CuCo5 (No. 10); MEAM (force field); volume 11 Å³/atom
SnCuPd (No. 129); MACE-MPA-0 (machine-learned potential); energy of formation -0.3 eV/atom